Calculated properties

| Crystal | Space group | Case | Method | Remark | Result |
|---|---|---|---|---|---|
| (111)-oriented β-Co surface | - | slab thickness = 10.0 Å | PBE | - | density of states within about 0.2 eV of the Fermi energy 1.146 states/eV per atom; spin polarization near the Fermi level -74.23 %; maximum local spin moment 1.698 μB |
| (010)-oriented GeMoSi₅W₂ surface | Cm | slab thickness = 4.6 Å | PBEsol | - | density of states within about 0.2 eV of the Fermi energy 0.539 states/eV per atom |
| Mn-Fe-Ni compound MnFe₂Ni₃ | P2/m | (001) face, slab thickness = 12.2 Å | WC | - | density of states within about 0.2 eV of the Fermi energy 1.082 states/eV per atom; spin polarization near the Fermi level -7.51 %; maximum local spin moment 2.817 μB |
| LaIr2As2 | P4/nmm | (100) surface, 4.3 Å film | PBE | doubtful | density of states within about 0.2 eV of the Fermi energy 0.747 states/eV per atom |